| formula | symmetry | system | functional | result |
|---|---|---|---|---|
| ordered InSe0.5S0.5 | No. 156 | - | HSE06 | theoretical energy band gap 1.11 eV |
| Hf3ZrO8 | I-42m | neutral O vacancy (site 1 of 2), 24-atom cell | HSE06 | theoretical width of the largest electronic gap close to EF 3.232 eV; theoretical E_gap (HOMO-LUMO) 2.090 eV |
| Ni-Au-Sn compound Ni2AuSn | - | thin (110)-oriented layer, t ≈ 9 Å, outermost Sn atoms replaced with Si | PBEsol | N(E) within ~0.2 eV of EF 0.692 states/eV per atom |
| indium aluminum arsenide (InAl2As3) | No. 44 | (010) face, 6.2 Å thin film | PBE | specific surface energy 0.72 J/m² |
| KO3Cl phase II(11-20) slab | No. 160 | 8.6 Å thin film | r2SCAN | ionisation energy 6.69 eV |
| yttrium oxide (Y2O3) | No. 167 | (0001) face, 7.6 Å thin film | HSE06@PBE | ionisation energy 5.22 eV |
| scandium indium gallium oxide (ScIn2GaO6) | No. 146 | - | SevenNet-0 (machine-learned potential) | mean atomic volume 12.1 Å3/atom |
| titanium chromium nitride (Ti2CrN3) | No. 71 | (010) face, 4.2 Å thin film | PBEsol | N(E) within ~0.2 eV of EF 0.431 states/eV per atom; spin polarization near the Fermi level 3.25 %; highest spin moment of any atom 2.427 μB |